DFT results

IrCu5 [C2/m] was studied in r2SCAN, where its plasma energy equals 5.57 eV, its root mean square (RMS) electron velocity on the Fermi surface equals 5.06 ×10⁵ m/s, its resistivity–mean free path product (ρλ) equals 9.32 ×10⁻¹⁶ Ω m², its lowest plasma frequency ω_p equals 5.06 eV, its largest principal plasma frequency equals 6.27 eV and its figure of merit ρλ along the optimal transport axis equals 7.16 ×10⁻¹⁶ Ω m².